Simulation summary

crystal & symmetry & system & method & remark & result \\
\hline
LuYIr6B4 & P6/mmm, #191 & - & PBE & - & D_calc 14.98 g/cm^3; ⟨dNN⟩ 2.377 Å; unit-cell parameter a 5.429 Å; cell length c 6.343 Å; avg. NN distance at the Y site (20 neighbors) 3.147 Å \\
NbSSe & P-6m2, #187 & - & PBE & - & density of electronic states g(E) within roughly 0.2 eV on either side of the Fermi level 0.893 states/eV per atom \\
CdZnSSe & P3m1 & +3% biaxial strain in the (11-20) plane & LDA & - & volume per atom 23.5 Å³/atom \\
RuNi3Ge3Si & Pm, #6 & (001)-plane biaxial strain: -2.4% & PBEsol & - & density of electronic states g(E) within roughly 0.2 eV on either side of the Fermi level 0.248 states/eV per atom; strain energy 14.12 meV atom⁻¹; mean biaxial stress (tension positive) -7.127 GPa \\
Cs6Fe2O5 & C2/m, #12 & - & PBE+U & - & maximum local spin moment 3.650 μB \\
MgHf2O5 & Cmcm & - & SevenNet-0+D3(BJ) (machine-learned potential) & without LO-TO splitting & maximum zone-center phonon frequency (no LO-TO splitting) 699 1/cm \\
Cs2AuInBr6 & Fm-3m, #225 & at 0.5 GPa & PBE & - & unit-cell parameter a 11.11 Å; D_calc 5.126 g/cm^3; ⟨dNN⟩ 3.003 Å; min. Cs–1NN distance 3.926 Å; d_max from Cs to its first coordination shell 3.926 Å; volume change -1.816 % \\
Ta4Si3Ge & Pmmm & at 10 GPa & PBE & - & density of electronic states g(E) within roughly 0.2 eV on either side of the Fermi level 0.401 states/eV per atom \\
AlBN2 & P3m1, #156 & - & CHGNet 0.3.0 (machine-learned potential) & - & volume per atom 8.2 Å³/atom \\
OsO3 & Pm-3m, #221 & - & r2SCAN & doubtful & density of electronic states g(E) within roughly 0.2 eV on either side of the Fermi level 0.358 states/eV per atom \\
Si2GeO6 & C2, #5 & (001)-plane biaxial strain: +2.4% & rigid-ion Morse (force field) & - & strain energy 3.475 meV atom⁻¹; mean biaxial stress (tension positive) 1.631 GPa \\
CsBiRe2O8 & P-3m1, #164 & (0001)-plane biaxial strain: +3% & PET-OMAD-S (machine-learned potential) & - & strain energy 3.820 meV atom⁻¹; mean biaxial stress (tension positive) 0.953 GPa \\
HfCoGe2Si2 & R3m, #160 & - & MACE-MPA-0 (machine-learned potential) & - & elastic tensor component C44 82.74 GPa; isotropic Poisson ratio (VRH) 0.299; polycrystalline P-wave velocity 5.085 km s⁻¹; isotropic aggregate VS 2.723 km s⁻¹; ΘD (elastic) 357.4 K \\
TaNb2MoCo8 & R3m & +1% biaxial strain in the (0001) plane & PBEsol & - & volume per atom 12.2 Å³/atom \\
Pt3Hg & Pm-3m, #221 & - & PET-OMAD-S (machine-learned potential) & - & volume per atom 16.0 Å³/atom \\
V2Ni21C6 & Fm-3m, #225 & - & PBE & - & ΔEf 0.08 eV per atom \\
Be3MnAu3Hg & R3, #146 & - & PET-OMat-S (machine-learned potential) & - & volume per atom 14.6 Å³/atom \\
rock-salt BaTe & Fm-3m, #225 & - & PBE & - & theoretical smallest valence-to-conduction band gap at the same k-point 2.004 eV \\
NbTi3O8 & P2/m & +3% shear strain between [010] and [001] & r2SCAN & - & theoretical band gap 0.00 eV \\
CaMgCuS3 & P-62m, #189 & - & PBE & - & ΔEf -1.04 eV per atom \\
GeTe & - & nanosheet & rev-vdW-DF2 & - & valence band maximum below the vacuum level 4.44 eV \\
rock-salt CaS & Fm-3m & +1.5% biaxial strain in the (001) plane & r2SCAN & doubtful & electron effective mass 0.44 m0 \\
CdZnS2 & Cm, #8 & lattice fixed to that of CdZnSe2 & PBE0@PBE & - & theoretical band gap 2.73 eV \\
Sn4SiGe3 & P3m1 & +3% biaxial strain in the (0001) plane & LAK & - & density of electronic states g(E) within roughly 0.2 eV on either side of the Fermi level 0.076 states/eV per atom \\